HSE06@PBE predicts that a (001) slab of calcium tungsten oxide CaWO4 (I4_1/a) (5.8 Å thick) has an electron affinity of 2.66 eV.
DFT-LDA predicts that the (101) surface of ε-TiH2 (I4/mmm) (12.7 Å film) has a calculated band gap of 0.00 eV. When bulk TiH2 (phase not stated) is measured, the band gap is 0 eV (a metal, no gap).